Crystal & Symmetry & Case & Theory & Result \\
\hline
Ni3Cu3Sn2 & P-6m2 & +4.5% shear strain between [11-20] and [1-100] & DFT-PBEsol & mean nearest-neighbour distance 2.547 angstrom; distance from tin to the closest atom in its first coordination shell 2.620 angstrom; distance from tin to the furthest atom in its first coordination sphere 2.729 angstrom \\
Ga$_{2}$SeTe$_{2}$ & - & 2D sheet, constrained to the Sc$_{2}$SeTe$_{2}$ lattice & DFT-PBE & mean nearest-neighbour distance 2.765 angstrom; height difference Δz between the highest and lowest atoms 6.356 angstrom; average distance from the Ga site to its 6 nearest neighbors 2.812 angstrom \\
Z-phase CrNbN & - & (001)-plane biaxial strain: -1.5%, cell clamped out of plane & DFT-PBE & mean nearest-neighbour distance 2.064 angstrom; distance from nitrogen to the closest atom in its first coordination shell 2.034 angstrom; distance from nitrogen to the furthest atom in its first coordination sphere 2.320 angstrom \\
Sc$_{2}$LaS$_{4}$Br & No. 123 & [001], [100] shear strain component = +3% & DFT-PBEsol & mean nearest-neighbour distance 2.553 angstrom; distance from bromine to the closest atom in its first coordination shell 2.582 angstrom; distance from bromine to the furthest atom in its first coordination sphere 2.582 angstrom \\